Computed values

Crystal; Case; Theory; Remark; Energy of the transition state relative to the gas-phase reactant [eV]
the reaction MoCp(CO)2(NO)* → Mo(CO)2(NO)* + (Cp)* on Mo(110) precovered with 9.1 CO per nm²; 1.75 nm² cell; optB88-vdW//rev-vdW-DF2; "the same calculation in rev-vdW-DF2 missed its lab check on clean surfaces' barriers; a lower path may have been missed; any barrier to entering the layer is left out; only an estimate, as no saddle converged"; -0.39
the reaction Si2H6* → SiH3SiH2* + H* on Ru(0001) precovered with 5.9 Cl per nm²; 1.02 nm² cell; r2SCAN+rVV10//rev-vdW-DF2; the same calculation in rev-vdW-DF2 missed its lab check on clean surfaces' barriers; -3.10
bond-breaking step IrCl(CO)3* → Ir(CO)3* + Cl* on zinc-precovered iridium (111), 15.5 Zn nm⁻²; in-plane cell area 1.03 nm²; r2SCAN+rVV10//rev-vdW-DF2; "the same calculation in rev-vdW-DF2 missed its lab check on clean surfaces' barriers; DFT didn't follow the whole path"; -1.63
Al(CH3)3* dissociation into Al(CH3)2* and CH3* on Cl-precovered Rh(111) (6.0 Cl/nm²); in-plane cell area 1.01 nm²; optB88-vdW//rev-vdW-DF2; "the same calculation in rev-vdW-DF2 missed its lab check on clean surfaces' barriers; the layer rearranges into a higher form than its reference, and a lower one may exist; any barrier to entering the layer is left out"; -1.55